{"compound": "K2Na6ThTe6", "space_group": "R-3", "method": "r²SCAN+rVV10", "mean specific surface energy of the Wulff polyhedron [J/m2]": 0.33, "particle flatness (Wulff model)": 1.29, "elongation of the Wulff shape": 1, "sphericity of the equilibrium crystal shape": 0.87, "formation energy of a 5-nanometer particle [eV per atom]": -1.137}
{"compound": "CsTa4Ni20Cu4Te4", "space_group": "P4/mmm", "method": "r²SCAN+rVV10", "mean specific surface energy of the Wulff polyhedron [J/m2]": 0.68, "Wulff area ratio A_{hkl}/A_total for the dominant form [%]": 74, "particle flatness (Wulff model)": 5.16, "elongation of the Wulff shape": 1, "sphericity of the equilibrium crystal shape": 0.60, "formation energy of a 5-nanometer particle [eV per atom]": -0.135}
{"compound": "ZrTiO4", "space_group": "P2/c", "method": "r2SCAN", "mean specific surface energy of the Wulff polyhedron [J/m2]": 1.05, "Wulff area ratio A_{hkl}/A_total for the dominant form [%]": 38, "particle flatness (Wulff model)": 1.48, "elongation of the Wulff shape": 1.34, "sphericity of the equilibrium crystal shape": 0.86, "formation energy of a 5-nanometer particle [eV per atom]": -3.433}
{"compound": "LiCoP", "space_group": "P-62m", "system": "face: (0 0 1)", "method": "r²SCAN+rVV10", "mean specific surface energy of the Wulff polyhedron [J/m2]": 1.57, "Wulff area ratio A_{hkl}/A_total for the dominant form [%]": 56, "particle flatness (Wulff model)": 1.26, "elongation of the Wulff shape": 1, "sphericity of the equilibrium crystal shape": 0.95, "formation energy of a 5-nanometer particle [eV per atom]": -0.407}
{"compound": "CsHf4Ti2Si10Te2", "space_group": "P-4m2", "method": "r²SCAN+rVV10", "mean specific surface energy of the Wulff polyhedron [J/m2]": 0.60, "Wulff area ratio A_{hkl}/A_total for the dominant form [%]": 72, "particle flatness (Wulff model)": 5.2, "elongation of the Wulff shape": 1, "sphericity of the equilibrium crystal shape": 0.61, "formation energy of a 5-nanometer particle [eV per atom]": -0.545}
{"compound": "Sc6B8NF", "space_group": "R3m", "method": "r2SCAN", "mean specific surface energy of the Wulff polyhedron [J/m2]": 0.75, "Wulff area ratio A_{hkl}/A_total for the dominant form [%]": 78, "particle flatness (Wulff model)": 7.14, "elongation of the Wulff shape": 1, "sphericity of the equilibrium crystal shape": 0.53, "formation energy of a 5-nanometer particle [eV per atom]": -1.154}
{"compound": "Ba3Ge4", "space_group": "Immm", "method": "r²SCAN+rVV10", "mean specific surface energy of the Wulff polyhedron [J/m2]": 0.49, "particle flatness (Wulff model)": 1.12, "elongation of the Wulff shape": 1.29, "sphericity of the equilibrium crystal shape": 0.87, "formation energy of a 5-nanometer particle [eV per atom]": -0.541}
{"compound": "K2SrTh4Mg6P6N4S", "space_group": "I4/mmm", "method": "r²SCAN+rVV10", "mean specific surface energy of the Wulff polyhedron [J/m2]": 0.52, "Wulff area ratio A_{hkl}/A_total for the dominant form [%]": 66, "particle flatness (Wulff model)": 4.67, "elongation of the Wulff shape": 1, "sphericity of the equilibrium crystal shape": 0.64, "formation energy of a 5-nanometer particle [eV per atom]": -1.240}
{"compound": "Ta2O5", "space_group": "Cmmm", "method": "r²SCAN+rVV10", "mean specific surface energy of the Wulff polyhedron [J/m2]": 0.98, "Wulff area ratio A_{hkl}/A_total for the dominant form [%]": 38, "particle flatness (Wulff model)": 1.22, "elongation of the Wulff shape": 1.08, "sphericity of the equilibrium crystal shape": 0.90, "formation energy of a 5-nanometer particle [eV per atom]": -2.931}
{"compound": "YNb2C3", "space_group": "P-3m1", "method": "r2SCAN", "mean specific surface energy of the Wulff polyhedron [J/m2]": 1.28, "Wulff area ratio A_{hkl}/A_total for the dominant form [%]": 100, "particle flatness (Wulff model)": 1, "elongation of the Wulff shape": 1.02, "sphericity of the equilibrium crystal shape": 0.81, "formation energy of a 5-nanometer particle [eV per atom]": -0.444}
{"compound": "Pd6Se", "space_group": "P4/mmm", "method": "r2SCAN", "mean specific surface energy of the Wulff polyhedron [J/m2]": 1.05, "Wulff area ratio A_{hkl}/A_total for the dominant form [%]": 33, "particle flatness (Wulff model)": 1.69, "elongation of the Wulff shape": 1, "sphericity of the equilibrium crystal shape": 0.91, "formation energy of a 5-nanometer particle [eV per atom]": 0.039}
{"compound": "Cd2Zn2Ti9N8", "space_group": "P-3m1", "system": "face: (0 1 6)", "method": "r2SCAN", "mean specific surface energy of the Wulff polyhedron [J/m2]": 0.86, "Wulff area ratio A_{hkl}/A_total for the dominant form [%]": 57, "particle flatness (Wulff model)": 3, "elongation of the Wulff shape": 1, "sphericity of the equilibrium crystal shape": 0.70, "formation energy of a 5-nanometer particle [eV per atom]": -1.411}